DFT results

rev-vdW-DF2 gives atomic silicon on the (111) surface of ferromagnetic nickel (2.1 × 10¹⁴ Si atoms/cm², lowest-energy position) a Δr_max (host atoms) of 0.06 Å and a deformation energy E_def of the host lattice of 0.05 eV.
r2SCAN+rVV10 predicts that hexagonal boron nitride in P63/mmc (layered hexagonal form, [2-1-10] tension, lateral stresses zero) (remark: past the first instability in r2SCAN+rVV10) has a deformation energy ΔE at 40% strain in tension of 1775.9 meV atom⁻¹.
DD-r2SCAN gives Ru replacing Ti (Ru_Ti) in rutile titanium dioxide in P42/mnm (net magnetization 3 μB (q = +1), 2 μB (q = 0), metastable geometry for q = +1) (remark: depends on the cell's size) a donor level (+1/0) above E_v of 1.71 eV and a donor ionization energy (+1/0) of 1.77 eV.
DFT-PBEsol predicts that Pt-site Os impurity at the 60° dislocation (b = 1/2⟨110⟩) in cubic platinum in Fm-3m (1/2⟨110⟩(111) slip system, dislocation line along ⟨110⟩, one defect every 8.3 Å along the dislocation) has a distance between Os and its closest neighboring atom at the core of 2.68 Å, a Löwdin Q(Os), core site of 0.18 e, a distance r from the core center, most stable site of 5.3 Å and an excess Voronoi volume of its most stable site in the clean dislocation core of -1.1 %.
PBEsol on HSE06 geometries gives an O–Sc defect pair (O_N–Sc_Al) in w-aluminum nitride (charge 0, spin 1/2, about C1 symmetry, nucleus: Al with 4 N at 1.87 to 1.90 Å, 5.31 Å from the atom with the most spin) an aluminum-27 nuclear quadrupole coupling eQV_zz/h of 2.00 MHz and a ∫(ρ↑ − ρ↓) dV over the atom's Voronoi cell of 0.012 electrons.
r2SCAN+rVV10 with PBEsol's Born charges and ε∞ predicts that a perovskite (SrZrO3)_8 cell with Y occupying 1 and Nb occupying 1 of the Zr positions (lowest-energy arrangement found, stress-free, space group P-1, pseudocubic axes with a ≤ b ≤ c, single domain at 0 K, clamped strain) (remark: this method missed its lab check) has a minimum principal static relative permittivity of 32.6, an intermediate principal static relative permittivity of 56.6 and a highest principal value of the static permittivity tensor of 63.7.
DFT-r2SCAN gives an In atom (bonded to 5 O; 3.31 Å from the defect) at interstitial H (charge +1; as a hydroxyl; nearest metals In at 2.3 Å, In at 2.6 Å, In at 2.7 Å, In at 2.9 Å and In at 3.3 Å) in amorphous In-Ga-Zn oxide (In:Ga:Zn = 3:1:1) (remark: not checked against measurements; a learned potential made the glass; includes a lasting rearrangement of the glass; without the cell's charged background, about 0.2 eV higher per unit of positive charge; with the core hole its sign may differ) an In 1s binding energy shift in the initial-state approximation, relative to the In mean in the pristine film of 0.12 eV and an initial-state In 1s core-level shift (CLS) from the same atom's binding energy in the pristine structure of -0.20 eV.
r2SCAN+rVV10 with PBEsol's Born charges and ε∞ predicts that Sn-doped SrZrO3 perovskite (4 Sn replacing Zr per 8 f.u.) (one special quasirandom structure, stress-free geometry, space group P-1, pseudocubic a ≤ b ≤ c, mechanically clamped single domain at 0 K) (remark: this method missed its lab check) has an isotropic average of the static dielectric tensor of 22.4, a static dielectric tensor component ε_aa of 23.2, an ε_b(0) of 22.2 and a c-axis static dielectric constant of 21.8.
r2SCAN+rVV10 predicts that the reaction In(OCH3)* + CH3OH(g) → In(OCH3)2* + H* (on O) at a top In atom (originally bonded to 5 O) on clean In2O3(111) slab with the bixbyite structure (1.78 nm^2 surface supercell) (remark: not checked against measurements; a state may be metastable) has a reaction energy of the ligand uptake step of -0.93 eV.
r2SCAN+rVV10 with HSE06 band edges gives Ti replacing Sb (Ti_Sb) in monoclinic BiSbTe3 in P2/m (alloy with an ordered atomic arrangement) (remark: an unsure finite-size correction; such peaks were too low in GaN; this method missed its lab check on levels) a peak photon energy emitted if hole capture by the 0 charge state is radiative of 0.22 eV.
ωB97M-V//r2SCAN+rVV10 gives the etch step *HfCl + HCl(g) → *HfCl-Cl + H (on 1 O), where Cl is shared with Hf (HCl splitting its H-Cl bond; once the site has reacted with 1 HCl) on bare m-HfO2(001) surface (1.06 nm^2 surface supercell) (remark: not checked against measurements; the surface is metastable, as it has a lower form) an activation energy from the adsorbed state of 0.13 eV, a TS energy relative to separated reactants of -0.17 eV, a reverse activation energy of 1.00 eV and an effective barrier, defined as the largest rise from any state to a later state of 0.13 eV.
DD-r2SCAN predicts that a Pt–C defect pair (Pt_Si–C_i) in diamond cubic silicon in Fd-3m (net magnetization 1 μB (q = +1), 0 μB (q = 0), metastable geometry for q = +1) (remark: the same atoms are lower as another defect; the spin is unsure) has an offset ΔQ of the potential energy curve minima for charge states +1 and 0 of 1.39 amu^½ Å and a largest single-atom relaxation between charge states +1 and 0 of 0.10 Å.
r2SCAN+rVV10 gives the reaction Si-C + H2S → Si-SH + H-C of one molecule with one Si-C bond in Si32C16O48H32 model of organosilicate glass (SiCOH) in which one bridge in four is CH2 (at one 1.9 Å bond picked for a low product, with the attacked Si bonded to 1 O and 3 C, and the leaving C to 2 H and 2 Si at angles of 108°, 109° and 117° to the bond, in the product) (remark: the glass is a bond-switching model) a Si–C distance (attacked atom to leaving atom) of 3.70 Å, a d(Si–S) between the attacked atom and the S from the molecule of 2.13 Å, a distance between the attacking molecule's sulfur and the transferring hydrogen of 3.31 Å and a leaving C–transferred H separation of 1.09 Å.
RPBE//rev-vdW-DF2 predicts that the reaction Ru(chd)(CO)3* → Ru(cyclo[CH2CHCHCHCHCH])(CO)3* + H* on Ru(10-15) precovered with 5.9 CO per nm² (1.69 nm² cell, chd: 1,3-cyclohexadiene) (remark: the barrier may be far too high, as the path may not begin at the reactant's lowest pose) has a transition-state energy relative to the adsorbed reactant of 2.26 eV.
r2SCAN on r2SCAN+rVV10 geometries predicts that an N atom (in C4H13AlNO; bonded to 3 C and Al) of the adsorbed product of the step O-AlH2(NEtMe2)* + H2O → O-AlH(OH)(NEtMe2)* + H2 (earlier: AlH3(NEtMe2) binds at O-H and loses H as H2) on hydroxylated α-Al2O3(0001) slab carrying 15.3 bridging OH groups per square nanometer of surface (coverage = 0.73/nm2) (remark: the product may have lower forms) has a Bader charge on N in the ground state of -1.17 e, a N Bader charge (core-hole state, incl. hole charge) of -1.17 e and a screening electrons gained by the adsorbate with the core hole (Bader count, which overstates charge transfer) of 0.10.
LAK on r2SCAN geometries gives an O atom (bonded to 3 Ga; 3.74 Å from the defect) at an O vacancy (charge +2; the missing O was bonded to 2 Ga and 2 Zn; nearest metals Ga at 1.8 Å, Ga at 2.0 Å, Zn at 2.1 Å, Zn at 2.6 Å and Zn at 3.4 Å) in amorphous Ga-Zn oxide (Ga:Zn = 1:1) (remark: such values missed their lab check; a learned potential made the glass) a nuclear quadrupole coupling constant C_Q of ¹⁷O of 4.43 MHz.
rev-vdW-DF2 predicts that an ordered monolayer of the phosphonic acid C8H19O3P (R-PO(OH)2 → RPO3* + H2, R = octyl) on bare (110)-oriented tantalum surface (2-molecule cell, 5.21 molecules/nm²) (remark: this kind of calculation missed its lab check) has a coating thickness t (highest atom of the surface before coating to highest atom of the monolayer, H ignored) of 12.1 Å.
rev-vdW-DF2 predicts that cleavage of SiH2Cl2* into SiHCl2* and H* on CsCl-structured RuSi(110) with Ru/Si termination and 7.2 preadsorbed Cl per nm² (cell cross-section 0.97 nm^2) (remark: the surface itself rearranges) has a TS Si···H distance (bond cleavage) of 2.79 Å, an abs(ν_imag) at the TS, rigid slab of 345 cm^-1, a net atomic Bader charges summed over the adsorbate in the transition state of -0.06 e and a ΔZPE‡ (forward) of -0.06 eV.
DD-RSH-CAM gives a Ni interstitial defect (Ni_i) in 4H-silicon carbide (remark: a lower state may be missing; this method missed its lab check on levels) an emission bandwidth at room temperature for hole capture by a center of charge 0 of 0.48 eV.
DFT-PBEsol gives wurtzite GaN co-doped with Ca (16.7% of cation sites) and Nb (8.33% of cation sites) (stress-free, single Ga36Ca8Nb4N48 special quasirandom structure, collective polarization reversal through the hexagonal-BN-like intermediate) (remark: the same calculation in r2SCAN+rVV10 missed its lab check; real films switch at far lower fields) an intrinsic coercive field for forward switching, from the steepest slope of the energy path of 30.1 MV/cm and a backward-switching intrinsic E_c, from the steepest gradient of the energy–polarization path of 27.6 MV/cm.
harmonic transition-state theory on optB88-vdW//rev-vdW-DF2 predicts that the reaction Sc(MeCp)3* → Sc(MeCp)2* + (MeCp)* on Al/Sc-terminated Al3Sc(111) precovered with 6.9 H per nm² (2.03 nm² cell) (remark: the same calculation in rev-vdW-DF2 missed its lab check on clean surfaces' barriers; the barrier may be too high, as the path starts above the reactants' lowest state; the surface itself rearranges; the search may have missed a lower arrangement of the layer; any barrier to entering the layer is left out; no saddle was found on the path; may be too fast, as any rise to the separated fragments isn't counted) has a log10 of the reactive sticking coefficient at 300 °C, neglecting site blocking by the layer of 0.0.
r2SCAN+rVV10//rev-vdW-DF2 gives Cu(P(CH3)3)(acac) adsorbed on Al-terminated θ-CuAl2(001) precovered with 15.9 Al per nm² (1.83 nm² cell, acac: acetylacetonate) (remark: the same calculation in rev-vdW-DF2 missed its lab check on clean surfaces; an adsorbed state may be short-lived; a bond is so stretched that an adsorbate may be little more than its pieces; the clean surface was searched harder than the layer; it binds differently on the clean surface) a weakening of adsorption relative to the clean surface (positive if weaker) of 0.74 eV.
rev-vdW-DF2 predicts that SiH2Cl2* scission to SiH2Cl* + Cl* on Si-terminated PtSi (011) (axis convention b < a < c) precovered by 17.7 Pt nm⁻² (cell cross-section 1.58 nm^2) (remark: this method missed its lab check on clean surfaces' barriers; the path may rise further; only an estimate, as no saddle converged; further bonds break past the saddle) has an apparent activation barrier, referenced to the gas-phase reactant of -0.54 eV.
rev-vdW-DF2 predicts that the band of the antisymmetric Si-O stretch of O bonded to two Si (one mode per cell) at the reacting site before the step O-SiMe3* + WF6 → O-WF5* + SiMe3F (earlier: SiMe3(NMe2) binds at O-H and loses NMe2 as HNMe2) on α-cristobalite SiO2(101) with 4.9 single silanols per nm² (1.6 nm² cell) (remark: such values missed their lab check in r2SCAN+rVV10) has a harmonic normal-mode frequency of 1043 cm^-1.